Task: estimate the r2SCAN meta-GGA result for migration of the Br interstitial in TaN in P$\bar{6}$2m, hexagonal (Br on the N site with that atom kicked out in the ground state, at the highest saddle point for 3D diffusion, where Br has 5 Ta and 4 N neighbors and host N is off-lattice).
Answer: ħω_min of the three Br normal modes (frozen host) 18 meV, intermediate ħω of the three localized Br modes in a rigid host lattice 40 meV and highest of the three localised-mode energies of bromine (frozen host) 52 meV

Q: What does r2SCAN meta-GGA give for an O atom (bonded to 3 Ga; 2.92 Å from the defect) at an O vacancy with one H 2.1 Å away (charge -1; as H on metal; the missing O was bonded to 3 Ga; the metals nearest to the vacant site are Ga at 1.4 Å, Ga at 1.6 Å, Ga at 2.2 Å, Ga at 3.2 Å and Ga at 3.6 Å) in Ga$_2$O$_3$ with an amorphous structure (remark: not checked against measurements; a learned potential made the glass; metals trap two of the electrons; without the cell's charged background, about 0.2 eV higher per unit of positive charge; with the core hole its sign may differ)?
A: The initial-state chemical shift of the O 1s binding energy from its mean in the defect-free film is -0.17 eV and the initial-state chemical shift of the O 1s XPS binding energy from the same atom's defect-free value is 0.07 eV.

Task: estimate the HSEsol result for the Ta$_{\mathrm{Hf}}$-Lu$_{\mathrm{Hf}}$ associate in monoclinic HfO$_2$ (lowest-energy structure taken separately for each charge) (remark: not checked against measurements).
Answer: relaxation volume of the defect with charge +1, electron chemical potential at the VBM 0.2 Å³ and trace of the relaxation volume tensor for q = +1, E$_F$ at the CBM 2.1 Å³

Task: estimate the rev-vdW-DF2 result for CCO(ads) → C2(ads) + O(ads) on the Rh(100) surface (remark: not checked against measurements).
Answer: reaction energy for separately adsorbed reactants and products 1.03 eV

Q: What does r²SCAN+rVV10 give for wurtzite-type AlN with magnesium substituted on 6.25% and tungsten on 2.08% of the cation sites (σ = 0, Al$_{44}$Mg$_3$WN$_{48}$ SQS (one configuration), lowest path found for P reversal of 48 f.u., no constraint on the path) (remark: not checked against measurements)?
A: The activation barrier for ferroelectric switching is 76.9 meV per formula unit.

Q: What does r²SCAN+rVV10 give for the polar Pca2₁ phase of Hf$_{0.5}$Zr$_{0.5}$O$_2$ with 6.25 cat.% Sc and Cl on 3.12% of anion sites (σ = 0, Hf$_{15}$Zr$_{15}$Sc$_2$O$_{62}$Cl$_2$ SQS (one configuration), homogeneous P reversal through P4_2/nmc) (remark: this method missed its lab check; the tetragonal structure is distorted; real films switch at far lower fields)?
A: The intrinsic E$_c$ from the steepest slope of the path (forward) is 18.4 MV/cm and the backward intrinsic coercive field (maximum-slope estimate from the switching path) is 15.2 MV/cm.

Q: What does r²SCAN+rVV10 give for the reaction Si-CH3 + CH3OH → Si-OCH3 + CH4 of one molecule with one Si-CH3 bond in hydrogenated amorphous silicon carbide (SiC:H) with 42% H (modelled as Si40C44H60) (at one 1.85 Å bond picked for a low transition state, with the attacked Si bonded to 4 C, and the leaving C to 3 H and 1 Si at angles of 105°, 111° and 116° to the bond, before the molecule comes) (remark: the glass is a bond-switching model)?
A: The atoms-in-molecules (AIM) charge on the Si undergoing attack is 2.78 e and the net Bader charge on the departing C is -0.76 e.

Q: What does HSE06 on r²SCAN geometries give for an O atom (bonded to 2 In and 1 Ga; 2.51 Å from the defect) at an O vacancy holding two H (charge 0; as two H on metals; the missing O was bonded to 1 In, 2 Ga and 1 Zn; nearest metals Ga at 1.7 Å, Zn at 1.8 Å, In at 2.2 Å, Ga at 3.1 Å and In at 3.7 Å) in amorphous In-Ga-Zn oxide (In:Ga:Zn = 2:1:1) (remark: such values missed their lab check; a learned potential made the glass; the sign means little, as η is near 1)?
A: The C_Q(¹⁷O) is 4.71 MHz.

Task: estimate the r²SCAN+rVV10 result for polar orthorhombic (Pca21) ZrO$_2$ with Y on 12.5% of the cation sites and W on 6.25% of the cation sites (σ = 0, Zr$_{26}$Y$_4$W$_2$O$_{64}$ SQS (one configuration), lowest path found for P reversal of 32 f.u., no constraint on the path).
Answer: V$_{TS}$ per cation 34.85 Å³ and computed energy gap (at the transition state) 3.0 eV

Task: estimate the r²SCAN+rVV10 result for the ligand transfer F* + SiI4 → I* + SiFI3, which hands I to a top Hf atom (originally bonded to 6 F) on HfF$_4$ surface with (100) orientation (1.52 nm² surface cell) (remark: this method missed its lab check on barriers).
Answer: activation energy E$_a$, referenced to the adsorbed state 0.88 eV, transition-state energy vs. reactants at infinite separation 0.18 eV and reverse barrier from the adsorbed products 0.87 eV

Q: What does DD-PBE0 give for a V_O filled by one H in amorphous In-La-O, In:La = 5:1 (mean of the values at the individual sites) (remark: a learned potential made the glass; not checked against measurements; some of its traps are shallow in r2SCAN, and may ionise in a larger cell)?
A: The (+/-) transition level below the conduction band is -0.50 eV and the position of the +1/-1 charge-state transition below the conduction band bottom, once each charge state has taken any downhill hop is -0.64 eV.

Q: What does DD-PBE0 give for H at an interstitial site in amorphous In-Al-Zn oxide (In:Al:Zn = 3:1:2 at. ratio) (mean of the values at the individual sites) (remark: a learned potential made the glass; not checked against measurements)?
A: The E$_{CBM}$ − ε(+1/-1) (hydride only for q = -1) is -0.52 eV.